| Compound | Symmetry | Case | Theory | Remark | Result |
|---|---|---|---|---|---|
| Cu9GeZn2 | P4/mmm, no. 123 | neutral Cu-site vacancy (V_Cu) (site 2 of 4), 48-atom supercell, elemental reference states | PBEsol | doubtful: the cell may not be fully relaxed | E_form 1.00 eV |
| wurtzite ZnS | P63mc | Bi substituting for Zn, 1 in 18 | LDA | doubtful | total spin magnetic moment of the cell 0.250 Bohr magnetons; maximum local spin moment 0.122 Bohr magnetons |
| Mo2C | Pbcn | (110) surface, 3.7 Å film | PBEsol | - | DOS within ~0.2 eV of EF 1.034 states/eV per atom |
| Hf5NbN6 | R32 | neutral Nb-on-Hf antisite (site 2 of 2), 48-atom cell | MS-B86bl | - | DOS within ~0.4 eV of EF 0.288 states/eV per atom |